formula, space group, case, method, remark, result
gas-phase reaction La(OAc)3 → La(OAc)2 + OAc, -, -, r2SCAN-D4//PBE0-D3(BJ), not checked against measurements; the functionals disagree widely, bond dissociation enthalpy (BDE) at 298 K 538.4 kJ/mol
reaction of adsorbed Ru(CH2CHCHCH2) with adsorbed O to give adsorbed Ru and adsorbed CH2CHCHCH2O on the (10-15) surface of ruthenium, -, -, rev-vdW-DF2, this method missed its lab check; an earlier saddle may be higher, reaction barrier referenced to the separately adsorbed reactants 2.38 eV
amorphous SiC:H with a hydrogen content of 42 at.% (simulation cell Si40C44H60), -, "reaction Si-H + H2 → Si-H + H2 of one molecule with one Si-H bond, at one 1.5 Å bond picked for a low product, with the attacked Si bonded to 1 H and 3 C, and the leaving H to 1 Si, at the transition state", r2SCAN+rVV10, the glass is a bond-switching model; other bonds change too, imaginary frequency ωi of the unstable mode in an otherwise rigid glass 1325 cm^-1; distance between the attacked Si and the leaving H 1.74 Å; distance from the molecule-derived attacking H to the attacked Si site 1.78 Å; distance between the molecule's attacking and transferred hydrogen atoms 0.98 Å; distance of the transferred hydrogen atom from the leaving hydrogen atom 1.14 Å
"Sc-rich APB in CsCl-structure ScAl, boundary plane (1 0 0), APB vector 1/2[1 -1 1]", -, -, r2SCAN, "without spin, though a magnetic state lies lower", excess volume per area (against the perfect crystal with as many atoms) 0.63 Å; minimum Al-Al distance 3.37 Å; minimum Al-Sc internuclear distance 2.92 Å; minimum Sc-Sc distance 3.22 Å
gaseous Sn(NH2)4⁻, -, "doublet, anion of: tetraamidotin", ωB97X-D3(BJ), -, min. Sn-N distance (centre to ligand) 2.085 Å; center-to-ligand d_max(Sn–N) 2.182 Å; narrowest N–Sn–N angle 91 °; widest N–Sn–N angle 177 °
amorphous InGaZnO4 surface bearing 6.9 OH groups per nm², -, "reaction O-H* + HfCl4 → O-HfCl3* + HCl at a full inhibitor layer of butanethiol (bound by BuSH + OH* → C4H9S* + H2O; 5.2 per nm²), surface cell area 1.16 nm², p = 10 Pa", transition-state theory on HSE06-D3(BJ)//r2SCAN+rVV10, "not checked against measurements; a higher saddle may lie on the way; from a constrained structure, not a true saddle; one patch of a glass that a learned potential made; the slab has a lower form; the true top may be higher; with estimated vibrations", "log10 k_fwd (k_fwd in s⁻¹, adsorbed reactant) at 250 °C 2.8"
β-Si3N4, P63/m, "N on Si's site, charge -2, spin 1/2, about C1 symmetry, nucleus: N with 2 N at 1.42 to 1.43 Å, part of the defect and with the most spin", PBEsol on HSE06 geometries, -, a_iso(¹⁴N) 21.5 MHz; nitrogen-14 anisotropic hyperfine parameter (A∥ − a)/2 33.7 MHz; ¹⁴N nuclear quadrupole coupling constant 4.71 MHz; N↑ − N↓ in the atom's Voronoi cell 0.575 electrons
bare Rh(111), -, "Si atom (in CH3Cl2Si; bonded to C and 2 Cl, and to Rh of the surface) of reacted SiMeCl3 (split into CH3Cl2Si (on Rh) and Cl (on Rh)), coverage 1.01 per nm²", r2SCAN+rVV10, other products may be lower, bond length d(Si-C) 1.86 Å; bond length d(Si-Cl) 2.17 Å; bond length between adsorbate Si and surface Rh 2.22 Å; vertical distance above the highest heavy atom of the adsorbate-free surface 2.2 Å